{"compound": "rhombohedral PbMg2SnO6", "space_group": "R3", "system": "Li_Mg", "method": "the study of a defect (r²SCAN, against HSE06's band edges, with one trapped carrier's self-interaction removed)", "dopant's formation energy in mid-gap [eV]": 1.37}
{"compound": "monoclinic Ti7O13", "space_group": "C2/m", "lab value": "Ti7O13 (P-1): formation enthalpy = -6178 kJ/mol (298 K)", "method": "r2SCAN meta-GGA", "energy of formation [eV per atom]": -3.26}